DFT results

PBE+D3(BJ) run on Ga3Se2S (space group Cm, No. 8) finished: mean spacing of the layers = 7.869 Å
r2SCAN run on H5P3O10 (space group P-1, No. 2) (remark: doubtful: it includes the strain energy of another functional's geometry) finished: formation energy = -1.75 eV/atom